Calculated properties

At the transition-state theory on optB88-vdW//r2SCAN+rVV10 level, the reaction HfCl4 → HfCl3* + Cl* at a full inhibitor layer of butylphosphonic acid (bound by BuPO3H2 → PC4H10O3* + ½ H2; 5.6 per nm²) on pristine TiN(100) (cell footprint 1.78 nm², gas pressure set to 10 Pa) (remark: not checked against measurements; from a constrained structure, not a true saddle; its electronic state is in doubt; the final products' energy is unknown; with estimated vibrations) shows a log10 of the net rate per site in s⁻¹, ignoring competing reactions (150 °C) of -90.3, a log10 of the net rate per site in s⁻¹, ignoring competing reactions (250 °C) of -73.3 and a log10 of the net rate per site in s⁻¹, ignoring competing reactions (350 °C) of -61.7.
At the transition-state theory on optB88-vdW//r2SCAN+rVV10 level, the reaction O-[C4H12NSi]* + Ti(NMe2)4 → O-Ti(NMe2)3* + [C4H12NSi]NMe2* (Ti(NMe2)4 = tetrakis(dimethylamido)titanium) at a full inhibitor layer of bis(dimethylamino)dimethylsilane (bound by SiMe2(NMe2)2 + H* → SiC4H12N* + C2H7N; 2.0 per nm²) on amorphous TiO2 surface with an OH density of 4.1 nm⁻² (cell footprint 1.46 nm², gas pressure set to 10 Pa) (remark: not checked against measurements; from a constrained structure, not a true saddle; one patch of a glass that a learned potential made; the product can fall back, so it assumes a further step that takes 1 s; the true top may be higher; with estimated vibrations) shows a log10 of the net rate per site in s⁻¹, ignoring competing reactions (150 °C) of -13.3, a log10 of the net rate per site in s⁻¹, ignoring competing reactions (250 °C) of -14.4 and a log10 of the net rate per site in s⁻¹, ignoring competing reactions (350 °C) of -15.2.
According to transition-state theory on rev-vdW-DF2//r2SCAN+rVV10, the reaction Si-H* + SnCl4 → Si-Cl* + SnHCl3 on H/Si(110) (1 H on each first-layer Si) (cell footprint 1.25 nm², gas pressure set to 10 Pa) (remark: this method missed its lab check on sticking probabilities) has a log10 of the net rate per site in s⁻¹, ignoring competing reactions (150 °C) of -11.3, a log10 of the net rate per site in s⁻¹, ignoring competing reactions (250 °C) of -9.2, a log10 of the net rate per site in s⁻¹, ignoring competing reactions (350 °C) of -7.7 and a log10 of the net rate per site in s⁻¹, ignoring competing reactions (450 °C) of -6.6.
At the transition-state theory on optB88-vdW//r2SCAN+rVV10 level, the reaction O-[C3H9Si]* + Ru(EtCp)2 → O-Ru(EtCp)* + [C3H9Si]EtCp (Ru(EtCp)2 = bis(ethylcyclopentadienyl)ruthenium) at a full inhibitor layer of (dimethylamino)trimethylsilane (bound by SiMe3(NMe2) + H* → SiC3H9* + C2H7N; 2.8 per nm²) on amorphous SiO2 surface with an OH density of 4.1 nm⁻² (cell footprint 1.45 nm², gas pressure set to 10 Pa) (remark: not checked against measurements; from a constrained structure, not a true saddle; one patch of a glass that a learned potential made; the final products' energy is unknown; the slab has a lower form; with estimated vibrations) shows a log10 of the net rate per site in s⁻¹, ignoring competing reactions (150 °C) of -50.8, a log10 of the net rate per site in s⁻¹, ignoring competing reactions (250 °C) of -41.8 and a log10 of the net rate per site in s⁻¹, ignoring competing reactions (350 °C) of -35.6.
At the transition-state theory on optB88-vdW//r2SCAN+rVV10 level, the reaction [S]* + HfCp(NMe2)3 → NMe2* + [S]Hf(C5H5)(NMe2)2* (HfCp(NMe2)3 = (cyclopentadienyl)tris(dimethylamido)hafnium) at a full inhibitor layer of butanethiol (bound by BuSH → C4H9* + S* + ½ H2; 2.7 per nm²) on clean W(110) surface (cell footprint 1.48 nm², gas pressure set to 10 Pa) (remark: not checked against measurements; from a constrained structure, not a true saddle; the product can fall back, so it assumes a further step that takes 1 s; with estimated vibrations) shows a log10 of the net rate per site in s⁻¹, ignoring competing reactions (150 °C) of -20.3, a log10 of the net rate per site in s⁻¹, ignoring competing reactions (250 °C) of -20.3 and a log10 of the net rate per site in s⁻¹, ignoring competing reactions (350 °C) of -20.2.
At the transition-state theory on optB88-vdW//r2SCAN+rVV10 level, the reaction O-H* + HfCpCl3 → O-HfCl3* + CpH (HfCpCl3 = trichloro(cyclopentadienyl)hafnium) at a full inhibitor layer of (dimethylamino)trimethylsilane (bound by SiMe3(NMe2) + H* → SiC3H9* + C2H7N; 2.5 per nm²), less one molecule per cell, on amorphous HfO2 surface with an OH density of 6.7 nm⁻² (cell footprint 1.19 nm², gas pressure set to 10 Pa) (remark: not checked against measurements; one patch of a glass that a learned potential made; with estimated vibrations) shows a log10 of the net rate per site in s⁻¹, ignoring competing reactions (150 °C) of 1.1, a log10 of the net rate per site in s⁻¹, ignoring competing reactions (250 °C) of 0.8 and a log10 of the net rate per site in s⁻¹, ignoring competing reactions (350 °C) of 0.2.
At the transition-state theory on optB88-vdW//r2SCAN+rVV10 level, the reaction MoO2Cl2 → MoO2Cl* + Cl* at a full inhibitor layer of butylamine (bound by BuNH2 → C4H10N* + ½ H2; 5.9 per nm²), less one molecule per cell, on bare Mo(110) (1.54 nm² cell, gas at 10 Pa) (remark: not checked against measurements; from a constrained structure, not a true saddle; the adsorbed precursor is ionized, so this holds only at about one per cell; the inhibitors move aside, over an unknown barrier; the rate leaves out the wait in a deeper state, so may be far too fast; the top may be a constrained point on the way into the layer; with estimated vibrations) shows a log10 of the net rate per site in s⁻¹, ignoring competing reactions (250 °C) of -4.8, a log10 of the net rate per site in s⁻¹, ignoring competing reactions (400 °C) of -3.9 and a log10 of the net rate per site in s⁻¹, ignoring competing reactions (550 °C) of -3.2.
According to transition-state theory on rev-vdW-DF2//r2SCAN+rVV10, the reaction Ru(tmm)(CO)3 → Ru(CO)3* + tmm* (Ru(tmm)(CO)3 = tricarbonyl(trimethylenemethane)ruthenium) at a full inhibitor layer of butanethiol (bound by BuSH → C4H9S* + H*; 5.1 per nm²), less one molecule per cell, on bare C54-phase TiSi2(001) (cell footprint 1.57 nm², gas pressure set to 10 Pa) (remark: not checked against measurements; from a constrained structure, not a true saddle; the final products' energy is unknown; the slab has a lower form; with estimated vibrations) has a log10 of the net rate per site in s⁻¹, ignoring competing reactions (150 °C) of -42.3, a log10 of the net rate per site in s⁻¹, ignoring competing reactions (250 °C) of -34.6 and a log10 of the net rate per site in s⁻¹, ignoring competing reactions (350 °C) of -29.4.